Computed values

cubic Co₂Pt₃ (space group P4₁32)
functional: r²SCAN
largest local moment: 2.22 μ_B
magnetization: 0.93 T
magnitude of the spin polarization at the Fermi level: 62 %
energy change from FM to the most stable non-FM ordering: 102 meV per magnetic atom

triclinic Ag₂CrCO₂F₆ (space group P-1), (-1 1 2) slab
functional: r²SCAN
γ_surf: 0.17 J m⁻²

monoclinic CsFeSe₂ (space group C2/c)
functional: r²SCAN
G: 11 GPa
elastic modulus: 29 GPa

monoclinic Nb₂O₃I₄ (space group C2/c)
functional: r2SCAN+D4
formation energy per atom: -1.65 eV per atom

trigonal DyCrTeO₆ (space group P-31c)
functional: r2SCAN+U
G: 82 GPa
elastic modulus: 211 GPa

multilayer Ti₃C₂ MXene
functional: r²SCAN
crystallographic density Dx: 4.53 g/cm3
energy above the lowest-energy combination of other phases: 89 meV atom⁻¹
E_coh: 6.67 eV per atom
density of states at the Fermi level: 0.27 per eV per atom

monoclinic Sc₂SnO₅ (space group P2₁/c), ISPIN = 1
functional: r2SCAN+rVV10
calculated minimum direct band gap: 4.26 eV

monoclinic Ti₂GeWN₆ (space group P2₁/c)
functional: r²SCAN
formation energy per atom: -0.86 eV per atom

cubic Fe₄CoRh₃ (space group Im-3m), (3 2 1) slab
functional: r²SCAN
γ_surf: 2.36 J m⁻²

triclinic ZrNb₂O₅ (space group P-1)
functional: r²SCAN
calculated band gap Eg: 0.75 eV

monoclinic Zn₃O₂(CO₃) (space group P2₁)
functional: r2SCAN+rVV10
average volume per atom: 10.2 A^3/atom

monoclinic CaAgCoF₆ (space group Pc)
functional: r2SCAN+U
remark: the magnetic order is undecided
magnetic moment per atom: 0.00 μB/atom